First-principles data

compound & functional & remark & height of the Si atom above the sheet's outer atomic plane (charge +1) [Å] & Bader charge of the Si atom (charge +1) [e] & net spin moment (charge 0) [μB] & distance from the Si atom to its nearest neighbour, Se (charge 0) [Å] & height of the Si atom above the sheet's outer atomic plane (charge 0) [Å] & Bader charge of the Si atom (charge 0) [e] \\
\hline
an adatom of Si on free-standing monolayer 2H-MoSe2 & HSE & the same atoms are lower as another defect; such sites, shapes and spins missed their lab check & 1.60 & 0.78 & 2 & 2.34 & 2.32 & 0.34 \\